[DFT-r2SCAN] NdYb2Ag2 in P4/mbm, face: (0 0 1): relative area of the {001} form in the equilibrium morphology = 7 %